DFT results

1. ScAu2Sb (#123): PET-OMAD-S (machine-learned potential) (remark: without LO-TO splitting) highest zone-center phonon frequency 223 cm⁻¹
2. AgAlC4N4 (#215): DFT-PBEsol (remark: without LO-TO splitting) highest zone-center phonon frequency 2228 cm⁻¹
3. TiZn5 (#65): PET-MAD-S 1.6 (machine-learned potential) (remark: without LO-TO splitting) highest zone-center phonon frequency 271 cm⁻¹
4. Ti2AgB2 (Cmmm): DFT-r2SCAN (remark: without LO-TO splitting) highest zone-center phonon frequency 892 cm⁻¹
5. Bi2Sb2S3Te3 (#166), sheared by +6.75% between the [1-100] and [0001] axes: rVV10 (remark: without LO-TO splitting) highest zone-center phonon frequency 235 cm⁻¹
6. Pt2AgSn (#225): PET-MAD-S 1.6 (machine-learned potential) (remark: without LO-TO splitting) highest zone-center phonon frequency 145 cm⁻¹
7. Cs3As (Fm-3m): DFT-PBEsol (remark: without LO-TO splitting) highest zone-center phonon frequency 81 cm⁻¹
8. MgIn2GeN4 (#82): DFT-PBEsol (remark: without LO-TO splitting) highest zone-center phonon frequency 677 cm⁻¹
9. RuIn3 (#136), -2.4% (110) biaxial strain: DFT-PBEsol (remark: without LO-TO splitting) highest zone-center phonon frequency 274 cm⁻¹
10. HgGaI4 (P-1): PET-MAD-S 1.6+D3(BJ) (machine-learned potential) (remark: without LO-TO splitting) highest zone-center phonon frequency 244 cm⁻¹
11. MgTiRuIr (#216): DFT-HSE06 (remark: without LO-TO splitting) highest zone-center phonon frequency 352 cm⁻¹
12. GaBiO4 (#65): DFT (LDA) (remark: without LO-TO splitting) highest zone-center phonon frequency 683 cm⁻¹